Computed values

We ran DFT-r2SCAN on an O atom (bonded to 1 Ga and 2 Zn; 3.32 Å from the defect) at interstitial H (charge +1; as a hydroxyl; nearest metals Zn at 2.3 Å, Ga at 2.5 Å, In at 2.6 Å, Zn at 2.8 Å and In at 2.9 Å) in underdense amorphous InGaZnO4 of density 5.53 g/cm³ (remark: such values missed their lab check; a learned potential made the glass) and found that its ¹⁷O quadrupole coupling C_Q (eQV_zz/h) is 4.83 MHz and its electric field gradient asymmetry parameter is 0.29.
When a Si dangling bond (backed by two N and one O) with added F near the interface of Si2N2O on Si(001) (d_int = 3.4 Å (in a-Si2N2O, from interface #2)) is calculated with DFT-r2SCAN (remark: one site in one model; the site was built around H, so may be tight; a lower structure may be missing; not checked against measurements), the defect passivation energy with chemical potentials set by F2 molecules (Fermi energy at Si midgap, negative if exothermic) is -4.19 eV and the defect passivation energy with HF as the reactant and 1/2 H2 as the byproduct (Fermi energy at the center of the silicon bandgap, negative if exothermic) is -1.37 eV.